ferroelectric orthorhombic HfO2, Y-H pair (Y_Hf–H_i), charge -1, spin 1/2, about C1 symmetry, nucleus: Y with 7 O at 2.19 to 2.36 Å and 1 H at 2.39 Å, part of the defect, 2.39 Å from the atom with the most spin / r2SCAN on HSE06 geometries (remark: this charge is never the stable one; the electron may be partly the host's own) / N↑ − N↓ in the atom's Voronoi cell: -0.004 electrons
zinc-blende SiC, Ag-on-Si substitution (AgSi), 3C polytype, charge 0, spin 3/2, about Td symmetry, nucleus: Si with 4 C at 1.88 to 1.89 Å, 5.34 Å from the atom with the most spin, mean of 12 alike / DD-PBE0 on HSE06 geometries / N↑ − N↓ in the atom's Voronoi cell: -0.001 electrons